Calculated properties

compound, space group, case, method, remark, workfunction [eV]
tetragonal CrTaC2 (chromium tantalum carbide), "P4/mmm, #123", "(110) face, 8.6 Å slab", DFT-HSE06, doubtful, 4.3
tetragonal CaRh2Si2 (calcium rhodium silicide), "I4/mmm, #139", "(100) face, 4.0 Å slab", rVV10, -, 4.3
CuZn3Ga, Cmcm, "(010) surface, 11.5 Å film", r2SCAN+rVV10, -, 4.2
(101) L10 VIr surface, "P4/mmm, #123", 13.1 Å slab, r2SCAN+D3(BJ)-ATM, -, 4.5
intermetallic TiNiCuAl, -, "slab model of the (110) surface, approx. thickness 8 Å, Co instead of the outermost Al", DFT-PBEsol, -, 4.6
(10-10) hexagonal intermetallic Sc2CoAl3 surface, "P6_3/mmc, #194", 9.1 Å slab, DFT-r2SCAN, -, 3.5
In2Ga4Te3S3, -, "I substituting for Te (next to 3 Ga) in a sheet, 1 in 9", DFT (LDA), doubtful, 4.4
orthorhombic NbFeGe (niobium iron germanide), "Pnma, #62", "(010) face, 9.5 Å slab", DFT-HSE06, -, 4.3
V5Se4, I4/m, "(110) surface, 13.0 Å film", DFT-r2SCAN, -, 3.9
(101) tetragonal intermetallic IrIn2 surface, "I4/mcm, #140", 10.7 Å slab, r2SCAN+rVV10, -, 4.4
(100) tetragonal intermetallic Ba2Au5Ga surface, "I4mm, #107", 9.8 Å slab, DFT-r2SCAN, -, 3.8
Ti2NbMo3, Amm2, "(010) surface, 6.5 Å film", DFT-HSE06, -, 4.5
tetragonal HfZrTa2Si2 (hafnium zirconium tantalum silicide), "I4mm, #107", "(100) face, 7.6 Å slab", rev-vdW-DF2, -, 4.4
intermetallic SrNi2In2, -, "slab model of the (001) surface, thickness: approx. 10 Å, indexing: ordered cell, substitution: Al for outermost In", DFT-HSE06, -, 4.0
Sr3Au4Cu2, C2/m, "(110) surface, 8.3 Å film", DFT-r2SCAN, -, 3.0
intermetallic Au3Cu, -, "slab model of the (0001) surface, film thickness ca. 12 Å, {0001} surface in the underlying hexagonal setting", vdW-DF-cx, -, 5.4
(11-20) hexagonal intermetallic CoNi surface, "P-6m2, #187", 7.4 Å slab, DFT (LDA), -, 4.8
(100) tetragonal intermetallic BaCaLa surface, "P4/nmm, #129", 5.9 Å slab, r2SCAN+SOC, -, 2.6
monoclinic PdTa2Te6 (palladium tantalum telluride), "C2/m, #12", "freestanding sheet, layer count 1", r2SCAN+rVV10, -, 4.8
(10-10) trigonal intermetallic Hf2Ni4ZnAl surface, "P-3m1, #164", 7.0 Å slab, DFT-PBEsol, -, 4.0
(11-20) hexagonal intermetallic Be2Hf surface, "P6/mmm, #191", 7.5 Å slab, DFT-r2SCAN, -, 4.4
intermetallic Ni2AuGa, -, "slab model of the (100) surface, thickness: approx. 9 Å, indexing: ordered cell, substitution: Pd for outermost Ni", DFT-HSE06, doubtful, 4.3
(001) tetragonal intermetallic VNi surface, "P4/nmm, #129", 10.8 Å slab, DFT-PBEsol, -, 3.9
monoclinic BaPd8P2 (barium palladium phosphide), "C2/m, #12", "(001) face, 7.5 Å slab", DFT-PBEsol, -, 4.9